| Crystal | Symmetry | Method | Remark | Result |
|---|---|---|---|---|
| Li3Ag3Sb2O8 | R3 | r2SCAN | doubtful: the cell and its end members may not have kept one structure | mixing enthalpy with respect to P-43n Ag3SbO4 and P-43n Li3SbO4 26.26 meV per atom |
| YCoH6 | R-3m | r2SCAN | without LO-TO splitting | highest optical phonon frequency at Γ 2051 cm^-1 |